Al$_2$O$_3$ on In$_{0.5}$Ga$_{0.5}$As(001) (cation-term.), O vacancy (charge +2; 5.8 Å into the amorphous Al2O3 from the interface; nearest its centre are Al at 2.1 Å, O at 2.5 Å and O at 2.5 Å) in a stack | PBEsol on HSE06 geometries (remark: atoms' shifts narrowly missed their lab check; one small model of the interface; the alloy is an ordered stand-in; atoms move off their sites) | defect-induced initial-state Al 2p core-level shift for one atom 2.1 Å from the defect center: 0.63 eV | defect-induced ΔE$_B$(O 1s) (initial state, one atom 2.5 Å from the defect center, lower of 2 distinct values there): -0.72 eV | defect-induced chemical shift of the oxygen 1s binding energy (initial state, one atom, higher-valued of 2 environments at 2.5 Å from the defect centre): 0.98 eV | defect-induced initial-state Al 2p core-level shift for one atom 2.5 Å from the defect center: 0.69 eV | defect-induced initial-state O 1s core-level shift for one atom 2.6 Å from the defect center: 1.32 eV | defect-induced initial-state O 1s core-level shift for one atom 2.7 Å from the defect center: 0.74 eV
1L MoS$_2$ covered by amorphous Al$_2$O$_3$, O dangling bond (backed by one Al) with F in place of the O (charge 0; 0.8 Å into the amorphous Al2O3 from the interface; nearest its centre are F at 0.0 Å, Al at 1.7 Å and H at 2.5 Å) in a stack | PBEsol on HSE06+D3(BJ) geometries (remark: atoms' shifts narrowly missed their lab check; one small model of the interface) | defect-induced initial-state Al 2p core-level shift for one atom 1.7 Å from the defect center: 0.09 eV | defect-induced initial-state O 1s core-level shift for one atom 2.7 Å from the defect center: -0.02 eV | defect-induced initial-state O 1s core-level shift for one atom 2.8 Å from the defect center: 0.02 eV | defect-induced ΔE$_B$(O 1s) (initial state, one atom 2.9 Å from the defect center, lower of 2 distinct values there): -0.06 eV | defect-induced chemical shift of the oxygen 1s binding energy (initial state, one atom, higher-valued of 2 environments at 2.9 Å from the defect centre): 0.02 eV | defect-induced initial-state S 2p core-level shift for one atom 3.0 Å from the defect center: -0.11 eV
Al2O3 on GaN(0001), O vacancy (charge +2; 4.8 Å into the amorphous Al2O3 from the interface at the Ga face (0001) of GaN; nearest its centre are Al at 2.0 Å, O at 2.5 Å and O at 2.6 Å) in a stack | PBEsol on HSE06 geometries (remark: atoms' shifts narrowly missed their lab check; one small model of the interface; the glass has partly ordered; includes a wider rearrangement of the stack) | defect-induced chemical shift of the aluminum 2p binding energy (initial state, one atom, higher-valued of 2 environments at 3.4 Å from the defect centre): 0.54 eV | defect-induced initial-state O 1s core-level shift for one atom 3.5 Å from the defect center: 0.30 eV | defect-induced initial-state O 1s core-level shift for one atom 3.6 Å from the defect center: -0.11 eV | defect-induced initial-state O 1s core-level shift for one atom 3.7 Å from the defect center: 0.42 eV
a-Al$_2$O$_3$ on a-In$_3$GaZn$_2$O$_8$, interstitial H (charge +1; 1.2 Å into the amorphous Al2O3 from the interface; nearest its centre are H at 0.0 Å, O at 1.0 Å and O at 2.2 Å) in a stack | PBEsol on HSE06 geometries (remark: atoms' shifts narrowly missed their lab check; one small model of the interface; includes a wider rearrangement of the stack) | defect-induced initial-state Al 2p core-level shift for one atom 3.0 Å from the defect center: -0.06 eV | defect-induced initial-state O 1s core-level shift for one atom 3.0 Å from the defect center: -0.11 eV | defect-induced initial-state Al 2p core-level shift for one atom 3.1 Å from the defect center: 0.13 eV | defect-induced initial-state O 1s core-level shift for one atom 3.1 Å from the defect center: 0.16 eV | defect-induced initial-state In 3d core-level shift for one atom 3.1 Å from the defect center: 0.35 eV | defect-induced initial-state O 1s core-level shift for one atom 3.2 Å from the defect center: 0.22 eV
a-Al$_2$O$_3$ on a-SiO$_2$, O vacancy (charge 0; 1.2 Å into the amorphous Al2O3 from the interface; nearest its centre are Al at 1.6 Å, Al at 1.8 Å and Al at 2.1 Å) in a stack | PBEsol on HSE06 geometries (remark: atoms' shifts narrowly missed their lab check; one small model of the interface) | defect-induced initial-state Al 2p core-level shift for one atom 1.6 Å from the defect center: -0.38 eV | defect-induced initial-state Al 2p core-level shift for one atom 1.8 Å from the defect center: 0.04 eV | defect-induced initial-state Al 2p core-level shift for one atom 2.1 Å from the defect center: 0.03 eV | defect-induced initial-state Al 2p core-level shift for one atom 2.4 Å from the defect center: -0.07 eV | defect-induced ΔE$_B$(O 1s) (initial state, one atom 2.5 Å from the defect center, lower of 2 distinct values there): 0.21 eV | defect-induced chemical shift of the oxygen 1s binding energy (initial state, one atom, higher-valued of 2 environments at 2.5 Å from the defect centre): 0.29 eV
Al$_2$O$_3$ layer on the (0001) surface of Al$_{0.25}$Ga$_{0.75}$N, O vacancy (charge +2; 2.9 Å into the amorphous Al2O3 from the interface at the N face (000-1) of Al0.25Ga0.75N; nearest its centre are Al at 2.2 Å, O at 2.2 Å and Al at 2.3 Å) in a stack | PBEsol on HSE06 geometries (remark: atoms' shifts narrowly missed their lab check; one small model of the interface; the glass has partly ordered; includes a wider rearrangement of the stack; atoms move off their sites) | defect-induced initial-state Al 2p core-level shift for one atom 2.2 Å from the defect center: 0.82 eV | defect-induced initial-state O 1s core-level shift for one atom 2.2 Å from the defect center: 1.35 eV | defect-induced initial-state Al 2p core-level shift for one atom 2.3 Å from the defect center: 1.42 eV | defect-induced initial-state O 1s core-level shift for one atom 2.5 Å from the defect center: 1.09 eV | defect-induced initial-state O 1s core-level shift for one atom 2.6 Å from the defect center: 1.10 eV | defect-induced initial-state O 1s core-level shift for one atom 2.7 Å from the defect center: 0.59 eV